Calculated properties

Calculations on a Hg dopant on a Zn site (Hg$_{Zn}$) in KZnP [P$\bar{6}$m2, hexagonal] (dopant: Hg, 4.17%) with DFT-HSE06 yield a unit-cell edge length a of 4.094 Å, a lattice parameter c of 5.157 Å, an average distance from the dopant site to its 3 nearest neighbors of 2.501 Å and a relative variation of the volume per atom of 0.586 %.